Calculated properties

According to PBEsol against the same mixture, Heusler ScPt₂Al (compare: mixture) has a PBEsol energy relative to the mixture of competing phases of 60 meV atom⁻¹.
At the PBEsol against the same mixture level, MgTa₃H₅ in Cm (compare: mixture) shows a PBEsol energy relative to the mixture of competing phases of -7 meV atom⁻¹.